DFT results

tetragonal Y-Pd-Al compound YPd5Al2 (space group I4/mmm)
functional: r²SCAN
absorption cross section per unit volume of a small sphere in water from 400 to 700 nm: 14 μm²/μm³
absorption cross section per unit volume of a small sphere in water from 700 to 1350 nm: 5.5 μm²/μm³

tetragonal zirconium bismuth antimonide Zr2BiSb2 (space group P4/mbm)
functional: r²SCAN
absorption cross section per unit volume of a small sphere in water from 400 to 700 nm: 12 μm²/μm³
absorption cross section per unit volume of a small sphere in water from 700 to 1350 nm: 4.7 μm²/μm³

orthorhombic Mg-Ag-In compound Mg2Ag5In (space group Pbam)
functional: r²SCAN
absorption cross section per unit volume of a small sphere in water from 400 to 700 nm: 15 μm²/μm³
absorption cross section per unit volume of a small sphere in water from 700 to 1350 nm: 2.6 μm²/μm³

tetragonal barium nickel palladium antimonide BaNiPdSb2 (space group I-4m2)
functional: r²SCAN
absorption cross section per unit volume of a small sphere in water from 400 to 700 nm: 25 μm²/μm³
absorption cross section per unit volume of a small sphere in water from 700 to 1350 nm: 7.8 μm²/μm³

rhombohedral Sr-Ca-Ni-Zn compound SrCaNiZn (space group R3m)
functional: r²SCAN+rVV10
absorption cross section per unit volume of a small sphere in water from 400 to 700 nm: 34 μm²/μm³
absorption cross section per unit volume of a small sphere in water from 700 to 1350 nm: 8.5 μm²/μm³

HfCoCuIn (space group F-43m)
functional: r²SCAN
absorption cross section per unit volume of a small sphere in water from 400 to 700 nm: 15 μm²/μm³
absorption cross section per unit volume of a small sphere in water from 700 to 1350 nm: 5.4 μm²/μm³

TiMn (space group Pm-3m)
functional: r²SCAN
absorption cross section per unit volume of a small sphere in water from 400 to 700 nm: 11 μm²/μm³
absorption cross section per unit volume of a small sphere in water from 700 to 1350 nm: 7.1 μm²/μm³

monoclinic Ca-Rh-Ir compound Ca4RhIr (space group C2/c)
functional: r²SCAN
absorption cross section per unit volume of a small sphere in water from 400 to 700 nm: 23 μm²/μm³
absorption cross section per unit volume of a small sphere in water from 700 to 1350 nm: 7.0 μm²/μm³

Ag5F6 (space group C2/m)
functional: r²SCAN
absorption cross section per unit volume of a small sphere in water from 400 to 700 nm: 4.8 μm²/μm³
absorption cross section per unit volume of a small sphere in water from 700 to 1350 nm: 20 μm²/μm³

HfVAl6 (space group P4/mmm)
functional: r²SCAN
absorption cross section per unit volume of a small sphere in water from 400 to 700 nm: 7.9 μm²/μm³
absorption cross section per unit volume of a small sphere in water from 700 to 1350 nm: 3.5 μm²/μm³

orthorhombic Y-Ni-Rh-Al compound Y2NiRhAl4 (space group Amm2)
functional: r²SCAN
absorption cross section per unit volume of a small sphere in water from 400 to 700 nm: 18 μm²/μm³
absorption cross section per unit volume of a small sphere in water from 700 to 1350 nm: 5.8 μm²/μm³

trigonal Ca3Pd9B2Bi (space group P-3m1)
functional: r²SCAN
absorption cross section per unit volume of a small sphere in water from 400 to 700 nm: 24 μm²/μm³
absorption cross section per unit volume of a small sphere in water from 700 to 1350 nm: 5.6 μm²/μm³

Ca4NiGa3 (space group Pmm2)
functional: r²SCAN
absorption cross section per unit volume of a small sphere in water from 400 to 700 nm: 29 μm²/μm³
absorption cross section per unit volume of a small sphere in water from 700 to 1350 nm: 6.5 μm²/μm³

hexagonal BaZrSe3 (space group P63/mmc)
functional: r²SCAN+rVV10
absorption cross section per unit volume of a small sphere in water from 400 to 700 nm: 9.7 μm²/μm³
absorption cross section per unit volume of a small sphere in water from 700 to 1350 nm: 4.4 μm²/μm³

tetragonal magnesium iron ruthenium phosphide MgFeRuP2 (space group I-4m2)
functional: r²SCAN
absorption cross section per unit volume of a small sphere in water from 400 to 700 nm: 15 μm²/μm³
absorption cross section per unit volume of a small sphere in water from 700 to 1350 nm: 6.3 μm²/μm³

Ba2Pd4AuSn3 (space group P-4m2)
functional: r²SCAN
absorption cross section per unit volume of a small sphere in water from 400 to 700 nm: 30 μm²/μm³
absorption cross section per unit volume of a small sphere in water from 700 to 1350 nm: 6.7 μm²/μm³